Calculated properties

We ran r²SCAN on TaNb2VN4 (Pmm2, #25) ((001) in-plane biaxial strain of +1%) and found that its energy relative to the unstrained cell is 4.711 meV/atom and its mean in-plane stress, positive in tension is 7.283 GPa.

When perovskite SrVO3 is calculated with SCAN (remark: doubtful), the largest spin moment on one atom is 1.009 μB.

When Au6NiBi (P4/mmm, #123) is calculated with HSE03, the lowest optical phonon at the zone centre (negative if imaginary) is 22.07 cm⁻¹.

When In2Ga2GeO8 (C2/m) (-2% biaxial strain in the (001) plane) is calculated with GGA-PBEsol, the energy relative to the unstrained cell is 8.566 meV/atom and the mean in-plane stress, positive in tension is -5.128 GPa.

When Ru2In3Pb (Pmmm, #47) is calculated with r²SCAN, the density is 9.640 g/cm³ and the mean distance to the nearest neighbour is 2.762 Å.

We ran PET-MAD-S 1.6 (machine-learned potential) on CaSiH6 (R-3, #148) and found that its volume is 9.6 Å³ per atom.

We ran vdW-DF2 on VRe8 (I4/mmm, #139) and found that its formation energy is 0.10 eV per atom.

When hydrogen bromide phase III (+2.4% biaxial strain parallel to (001), zero out-of-plane strain) is calculated with GW (G0W0 from PBE), the computed band gap is 7.28 eV.

When FeNi8Au2 (C2/m, #12) is calculated with GGA-PBEsol, the formation energy is 0.03 eV per atom.

We ran rSCAN on GeSnO3 (R3m, #160) and found that its volume is 13.5 Å³ per atom.

When Mn3Fe2Co2 (Fmmm, #69) (+0.8% uniaxial strain parallel to [001]) is calculated with GGA-PBEsol, the volume is 10.7 Å³ per atom.

We ran RPA@r2SCAN on Ti3N (P6_322, #182) and found that its formation energy is -0.98 eV per atom.

When VPt4Ge3 (I4/mmm, #139) is calculated with GGA-PBEsol, the density is 14.30 g/cm³, the mean distance to the nearest neighbour is 2.652 Å, the lattice constant a is 4.703 Å, the lattice constant c is 11.02 Å and the mean distance from the Pt site to its 8 nearest neighbours is 2.706 Å.

When Li2MgSnTe4 (I-4) is calculated with GGA-PBEsol, the formation energy is -0.62 eV per atom.

When C20H14N2O2 (P-1, #2) is calculated with HSE06+D3(BJ) (remark: doubtful: it includes the strain energy of another functional's geometry), the formation energy is -0.09 eV per atom.

We ran r2SCAN+SOC on ordered Ba0.5Ca0.5Ta0.5Nb0.5O3 (F-43m, #216) (+3% uniaxial strain parallel to [001]) and found that its volume is 13.5 Å³ per atom.